According to HSE06, yttrium carbodiimide (space group No. 167) has a calculated least direct gap of 5.31 eV.

According to HSE06, AgGaMg2S4 (space group No. 121) has a calculated least direct gap of 3.38 eV and a calculated band gap with spin-orbit coupling of 3.31 eV.

According to HSE06, Hg4S3Te (space group No. 31) has a calculated least direct gap of 0.24 eV and a calculated band gap with spin-orbit coupling of 0.16 eV.

According to HSE06, Ca2Li3O6Sb (space group No. 70) has a calculated least direct gap of 5.14 eV, a density of 3.77 g/cm³ and an energy above competing phases of 29 meV/atom.